First-principles data

1. wurtzite GaN [P63mc], Na on Ga's site, charge -2, no free-carrier scattering, 1e20 defects/cm³: PBEsol (partly with r2SCAN force constants) + T-matrix and Boltzmann transport (remark: the same calculation in r2SCAN missed its lab check on dopants that give free carriers; the defect's scattering is probably a little low) mean defect scattering rate of 1 THz phonons 0.15 ns⁻¹, mean defect scattering rate of 1.5 THz phonons 0.72 ns⁻¹, mean defect scattering rate of 2 THz phonons 2.3 ns⁻¹, mean defect scattering rate of 3 THz phonons 13 ns⁻¹, mean defect scattering rate of 4 THz phonons 48 ns⁻¹, mean defect scattering rate of 6 THz phonons 29 ns⁻¹